DFT results

1. monoclinic Cs6H4ClF (C2/m): PBEsol frequency of the lowest Γ-point optical mode (negative values denote imaginary frequencies) 26.29 cm-1, average high-frequency dielectric constant 2.944, direction-averaged n(0) 1.716
2. CoPtIr2Si4 (Pm): MACE-MPA-0 (machine-learned potential) frequency of the lowest Γ-point optical mode (negative values denote imaginary frequencies) 72.48 cm-1